* Ag2 Mo1 O4 in Fd-3m, No. 227: r2SCAN+U crystallographic density D_x 6.20 g/cc, energy above the lowest-energy combination of other phases -22 meV/atom; vs measured: density 6.18 g/cm³ (cubic, 298 K)
* GaAl5O9 in P3c1: r2SCAN meta-GGA calculated energy band gap 6.16 eV
* Al2 Ba1 Ga1 Li1 N4 in P42/m, No. 84: r2SCAN+U, at the ground state's structure estimated energy separation from the Ce³⁺ 5d state to the conduction band minimum 0.47 eV
* Ba2CoO4 in P21/c: r2SCAN+U calculated energy band gap 1.81 eV
* HfTe8 in P-31m: r2SCAN+rVV10 K_0 26 GPa
* Ca5InGe9O24 in Cm: HSE06 hybrid DFT magnetic moment 0.00 μ_B/atom
* Al1 Ca1 Li1 Mg2 N4 Sr1 in C2/m, No. 12, (1 1 -2) slab: r2SCAN meta-GGA surface energy γ 1.01 J m-2
* Cd1 Mg1 O2 in I-42d, No. 122: HSE06 hybrid DFT magnetic moment 0.00 μ_B/atom
* Ga4 Nb1 Ru3 in Im-3m, No. 229: r2SCAN meta-GGA crystallographic density D_x 9.84 g/cc, energy above the lowest-energy combination of other phases 320 meV/atom, energy of cohesion 4.76 eV/atom, density of states at the Fermi level 0.82 per eV per atom
* Ge1 Pt1 in P213, No. 198: r2SCAN meta-GGA crystallographic density D_x 13.48 g/cc, energy of cohesion 5.05 eV/atom, density of states at the Fermi level 0.263 per eV per atom
* O9 Pr2 Ti3 in Imma, No. 74: r2SCAN meta-GGA crystallographic density D_x 5.46 g/cc, energy above the lowest-energy combination of other phases 33 meV/atom
* Ir1 Si1 Ti1 in F-43m, No. 216, (1 1 0) slab: r2SCAN meta-GGA work function φ 3.99 eV